Crystal; Symmetry; System; Method; Remark; Result
[LaF3(H2O)5](aq) + F⁻(aq) ⇌ [LaF4(H2O)3]⁻(aq) + 2 H2O; -; -; ωB97M-V/C-PCM//B3LYP-D4 with no outer waters; the same calculation in ωB97M-V/SMD missed its lab check; log10 of the stability constant at 25 °C 11.9
GaN (gallium nitride); -; missing gallium atom neighboring a hydrogen interstitial defect, charge -1, spin 1/2, about C1 symmetry, nucleus: Ga with 4 N at 1.92 to 1.95 Å, 1.94 Å from the atom with the most spin; PBEsol on HSE06 geometries; the sign means little, as η is near 1; ⁶⁹Ga quadrupole coupling constant 8.25 MHz
L12 PdCu3; Pm-3m; r2SCAN structure; PBEsol + Boltzmann transport with a constant relaxation time; the same calculation in r2SCAN missed its lab check on Hall coefficients for a constant mean free path; ordinary Hall coefficient R0 in the weak-field limit at 295 K (negative for electron-like carriers) -0.825 ×10⁻¹⁰ m³/C
a-InGaZnO4 model prepared by cooling at 270 K/ps; -; "O atom (bonded to 3 In and 1 Zn; 2.53 Å from the defect) at an O vacancy holding two H (charge 0; as two H on metals; the missing O was bonded to 2 In and 1 Ga; nearest metals Ga at 1.8 Å, In at 2.3 Å, Zn at 2.8 Å, In at 2.9 Å and Zn at 3.5 Å)"; r²SCAN; "such values missed their lab check; a learned potential made the glass; includes a lasting rearrangement of the glass"; "¹⁷O C_Q -2.21 MHz; electric field gradient asymmetry parameter 0.79"